Calculated properties

We ran rev-vdW-DF2 on the reaction HCOOH* → HCO* + OH* on Mo(110) precovered with 1.1 PhMe per nm² (1.75 nm² cell) (remark: not checked against measurements) and found that its reaction energy E_rxn, non-interacting separate adsorbates is -1.46 eV.

We ran HSE06-D3(BJ)//r²SCAN+rVV10 with a ωB97M-V cluster correction on the reaction Al-O-H* + SiMe3(NMe2) → Al-O-SiMe3* + HNMe2 (next cycle's ligand exchange; following O-H* + AlMe3 → O-AlMe2* + CH4 and then O-AlMe2* + H2O → O-AlMe(OH)* + CH4 and then O-AlMe(OH)* + H2O → O-Al(OH)2* + CH4; the grafted Al is bonded to one O and one OH of the surface) on α-cristobalite SiO2(101) with a single-silanol density of 4.9 nm⁻² (1.63 nm² cell) (remark: not checked against measurements; the starting surface has a lower form) and found that its energy of the separated products relative to the separated reactants is -0.88 eV, its ΔE (separated reactants → adsorbed products, before desorption) is -1.08 eV and its desorption energy of the gaseous byproduct is 0.20 eV.

We ran rev-vdW-DF2 on the CH2NH2* → CHNH2* + H* step on a η2-CuAl(001) slab with Al/Cu termination, Miller indices referred to axes b < c < a (remark: not checked against measurements) and found that its reaction energy E_rxn, non-interacting separate adsorbates is 0.85 eV.

We ran HSE06-D3(BJ)//r²SCAN+rVV10 on the etch step (*Si)2SiF2 + Br(g) → (*Si)SiBrF2 + *Si• (Br• breaking the Si-Si back bond; once the site has reacted with 1 F2) on Si(111) whose top-layer Si atoms each carry one F (1.15 nm² cell) (remark: not checked against measurements; an adsorbed atom starts beneath the surface; the path was followed in a higher electronic state; without the halogen atom's spin-orbit coupling) and found that its reaction energy from the separated reactants to the product is -1.64 eV.

We ran r²SCAN on r²SCAN+rVV10 geometries on the reaction Si-O + CH3OH → Si-OCH3 + H-O of one molecule with one Si-O bond in amorphous SiOCN with 11% H (modelled as Si40O40N18C10H14) (mean over 3 typical bonds) (remark: the same calculation in r2SCAN+rVV10 missed its lab check on reaction energies; the glass is a bond-switching model; at some sites the attacked bond doesn't fully break) and found that its E(product) − E(empty glass) − E(free molecule) is 1.87 eV.

When the CH3CCH* → CH3CC* + H* step on Al-terminated D0₂₃-ZrAl3(110) is calculated with rev-vdW-DF2 (remark: not checked against measurements), the reaction energy E_rxn, non-interacting separate adsorbates is 0.77 eV.

When the elementary step Al(CH3)3* + * → Al(CH3)2* + CH3* on Al-terminated Ni2Al3(10-11) is calculated with rev-vdW-DF2 (remark: this method puts whole depositions too far uphill), the reaction energy E_rxn, non-interacting separate adsorbates is -0.58 eV.

We ran rev-vdW-DF2 on the reaction SiCl2OCH(CH3)2* → CH3CH(CH3)O* + SiCl2* on Si/Ti-terminated C54-TiSi2(131) (axes a < b < c) (remark: not checked against measurements) and found that its reaction energy E_rxn, non-interacting separate adsorbates is -0.62 eV.

We ran RPBE//r²SCAN+rVV10 on the reaction ZrCl4 → ZrCl3* + Cl* (dissociative adsorption) on bare β-Si3N4(0001) (1.50 nm² cell) (remark: not checked against measurements; other bonds change too) and found that its reaction energy relative to the separated reactants is -3.58 eV.

When the reaction CH3C(CH2)CH2* → tmm* + H* on Al-terminated NiAl(100) (tmm: trimethylenemethane) is calculated with r²SCAN+rVV10//rev-vdW-DF2 (remark: not checked against measurements), the reaction energy E_rxn, non-interacting separate adsorbates is -0.78 eV.

When the reaction CH2CHCH* + O* → CH2CCH* + OH* on Rh(100) is calculated with optB88-vdW//rev-vdW-DF2 (remark: not checked against measurements), the reaction energy E_rxn, non-interacting separate adsorbates is -0.37 eV.

We ran optB88-vdW//rev-vdW-DF2 on the reaction SiN(CH2CH(CH3)(O))(CH3)2* → dmap* + Si* on Ni(111) (dmap: 1-dimethylamino-2-propoxide) (remark: not checked against measurements) and found that its reaction energy E_rxn, non-interacting separate adsorbates is -0.39 eV.

We ran r²SCAN+rVV10 on the reaction F* + H* → HF(g) (recombinative desorption) at facing atoms of two dimer rows (Si-F and Ge-H) on otherwise saturated H/Si(001)-(2×1) surface (2.36 nm² cell) (remark: not checked against measurements; a state with two lone dangling bonds may have a lower, spin-polarized form) and found that its energy of reaction including desorption of the gaseous product is 3.07 eV, its reaction energy to the bound products, pre-desorption is 2.91 eV and its desorption energy of the gaseous byproduct is 0.16 eV.

We ran HSE06-D3(BJ)//r²SCAN+rVV10 on the reaction O-H* + O-SiCl3* → (O)2SiCl2* + HCl (later ligand exchange; following O-H* + SiCl4 → O-SiCl3* + HCl; the grafted Si is bonded to two O of the surface) on (-111) surface of monoclinic HfO2, hydroxylated with 2.3 terminal and 2.3 bridging OH per nm² (1.31 nm² cell) (remark: not checked against measurements) and found that its reaction energy at the most stable site found, to the separated products is 0.81 eV.

We ran r²SCAN+rVV10//rev-vdW-DF2 on decomposition of adsorbed RuH2(PF3)2 to adsorbed RuH2(PF3) and adsorbed PF3 on Al/Ru-terminated RuAl(110) (remark: this method puts whole depositions too far uphill; a bond is so stretched that an adsorbate may be little more than its pieces; a ligand is bound by another atom than usual; the slab's lower magnetic state isn't used) and found that its reaction energy E_rxn, non-interacting separate adsorbates is -0.54 eV.

We ran HSE06-D3(BJ)//r²SCAN+rVV10 with a ωB97M-V cluster correction on the etch step (*Ge)(*GeH)2Ge• + Cl2(g) → (*Ge)(*GeH)2GeCl + Cl(g) (the dangling bond taking Cl from Cl2) on slab of Ge(110) whose top-layer atoms are each capped with one H (1.36 nm² cell) (remark: not checked against measurements; other bonds change too; without the halogen atom's spin-orbit coupling) and found that its energy of the separated products relative to the separated reactants is -1.30 eV and its energy of the adsorbed products relative to the separated reactants is -2.77 eV.

We ran RPBE//rev-vdW-DF2 on the reaction CH3C(CH)N* → CH2C(CH)N* + H* on Co/Si-terminated CoSi2(110) (remark: not checked against measurements) and found that its reaction energy E_rxn, non-interacting separate adsorbates is 0.29 eV.

When decomposition of adsorbed Hf(CH2)(CH3) to adsorbed Hf(CH3) and adsorbed CH2 on Hf/N-terminated HfN(100) is calculated with optB88-vdW//rev-vdW-DF2 (remark: this method puts whole depositions too far uphill), the reaction energy E_rxn, non-interacting separate adsorbates is 1.47 eV.

When the etch step (*Br)(*Sb)GaBr2 → the surface without it + GaBr3(g) (GaBr3 leaving; once the site has reacted with 3 Br2) on GaSb (110) surface, no adsorbates (1.58 nm² cell) is calculated with RPBE//r²SCAN+rVV10 (remark: not checked against measurements; other bonds change too), the reaction energy with the separated products as the final state is -0.53 eV.

When the reaction C=C + NH3 → C(NH2)-CH of one molecule with one C=C bond in a-C:H with a hydrogen content of 36 at.% (simulation cell C96H54) (mean over 3 typical bonds) is calculated with rev-vdW-DF2 on r²SCAN+rVV10 geometries (remark: the same calculation in r2SCAN+rVV10 missed its lab check on reaction energies; the glass is a bond-switching model), the E(product) − E(empty glass) − E(free molecule) is 1.19 eV.

We ran rev-vdW-DF2 on the reaction CH3CH2I* → C2H5* + I* on Ir(111) precovered with 1.9 hfac per nm² (1.61 nm² cell, hfac: hexafluoroacetylacetonate) (remark: not checked against measurements) and found that its reaction energy E_rxn, non-interacting separate adsorbates is -1.09 eV.

We ran rev-vdW-DF2//r²SCAN+rVV10 on the ligand transfer F* + Al(CH3)3 → CH3* + AlF(CH3)2, which hands CH3 to the added Zn atom (originally bonded to 5 F) on ZnF2(110) + 1 ZnF2 unit (1.65 nm² cell) (remark: not checked against measurements; a surface atom is also pulled from its site) and found that its net reaction energy including product desorption, relative to the separated reactants is -1.15 eV, its reaction energy before product desorption, relative to the separated reactants is -2.88 eV and its desorption energy of the product molecule is 1.73 eV.

We ran optB88-vdW//rev-vdW-DF2 on SiBr2Cl2* dissociation to SiBrCl2* and Br* on Mo/Si-terminated t-MoSi2(110) (remark: not checked against measurements) and found that its reaction energy E_rxn, non-interacting separate adsorbates is -0.49 eV.

When the dissociation of adsorbed SiH2I2 into adsorbed SiH2I and I on the Br-covered, Si-terminated TaSi2(10-12) surface (7.9 Br nm⁻²) (1.53 nm² cell) is calculated with r²SCAN+rVV10//rev-vdW-DF2 (remark: not checked against measurements; the surface itself rearranges; an adsorbed state may be short-lived; it may split as it lands; the layer rearranges into a higher form than its reference, and a lower one may exist; the layer has a lower arrangement that the search missed; may include a further rebuilding of the surface), the reaction energy E_rxn, non-interacting separate adsorbates is 0.67 eV.